Calculations on hexagonal Zr6Cu3P8 in P-6m2 with r2SCAN yield a formation energy of -1.09 eV per atom.